Calculated properties

When a surface Zn atom (bonded to 4 O; 1.3 Å below the adsorbate-free surface's top heavy atom; one of 2 alike) beside intact adsorbed MeOH on hydroxylated wurtzite ZnO(0001), with 5.6 bridging OH per nm² (coverage 0.92 per nm²) is calculated with r²SCAN ΔSCF on r²SCAN+rVV10 geometries (remark: the slab has an unscreened polarization field; a bond of the surface opens), the final-state contribution to the Zn 2p3/2 core-level shift relative to the substrate peak is 0.16 eV.